DFT results

Within r2SCAN, neutral V_Cu (site 4 of 4) in Sn3Cu8Sc (No. 156) (36-atom cell, chemical potentials of the pure elements) is found to have a defect formation energy of 0.72 eV.
Within r2SCAN, Hf_Ca in Sn6MgCa (No. 123) (substituted fraction x = 1/4) is found to have a length of lattice vector a of 4.706 angstrom, a c of 9.344 angstrom, an average of the 12 shortest interatomic distances from the doping site of 3.212 angstrom and a volume change per atom of -0.868 %.
InCu2SeS2 (No. 9) was studied in PET-OMAD-S (machine-learned potential), where its formation enthalpy equals -0.38 eV/atom.
Neutral Ti_Co in ZnNiCoTi (No. 216) (supercell size: 32 atoms) was studied in MS-PBEl (remark: doubtful), where its density of states within about 0.4 eV of the Fermi energy equals 0.409 states/eV per atom, its spin polarization near E_F equals 43.31 %, its total spin magnetic moment of the cell equals 9.123 μB and its largest local magnetic moment (spin contribution) equals 1.247 μB.
Cu2CoRu (110) (No. 123) (8.8 Å slab) was studied in PBEsol, where its work function Φ equals 4.79 eV.
Within r2SCAN, PdSr3Ba (No. 221) is found to have a length of lattice vector a of 6.154 angstrom.
Within HSE06, Ti2SnPtS8 (P3m1) is found to have a calculated largest gap near E_F of 0.897 eV and a calculated occupied-unoccupied gap of 0.897 eV.
Nb (001) (No. 66) (21.6 Å slab) was studied in HSE06 (remark: doubtful: it includes the strain energy of another functional's geometry), where its surface energy per unit area equals 2.21 J/m2. When Nb (Im-3m) is measured, the mean surface energy is 2.1 J/m² (high temperature, near melting point).
Within EV93, Cr4N (010) (No. 43) (6.9 Å slab) is found to have a density of states within about 0.2 eV of the Fermi energy of 0.967 states/eV per atom.
Within r2SCAN, neutral Au_Pd (site 1 of 3) in In6AuPd5 (No. 10) (24-atom cell, chemical potentials of the pure elements) is found to have a defect formation energy of 1.02 eV.
Sc4SbAs3O12 (No. 160) was studied in MACE-MPA-0+D3(BJ) (machine-learned potential), where its incompressibility equals 85 GPa.
Within r2SCAN, Hf substituting for Ti (3-fold site) in Ti4AlC3 (P63/mmc) (4.17% Hf) is found to have a length of lattice vector a of 3.083 angstrom, a c of 23.61 angstrom, an average of the 3 shortest interatomic distances from the doping site of 2.179 angstrom and a volume change per atom of 0.811 %.
Within r2SCAN, CdCaCs2I6 (10-10) (No. 164) (14.3 Å slab) is found to have a VBM depth below vacuum of 5.76 eV.
Ti3Se4 (010) (No. 12) (8.7 Å slab) was studied in optB88-vdW, where its work function Φ equals 4.57 eV.
Within PBEsol, NiLaO6I (No. 149) is found to have an elastic constant C44 of 57.91 GPa, a largest local magnetic moment (spin contribution) of 1.554 μB, a ν_H of 0.335, a v_L (polycrystal) of 5.855 km s⁻¹, a shear sound speed (polycrystalline) of 2.917 km s⁻¹ and a θ_D^el of 411.6 K.
Ir4Mn (No. 87) was studied in PBEsol (remark: not the ground state), where its volume per atom equals 13.5 Å^3/atom.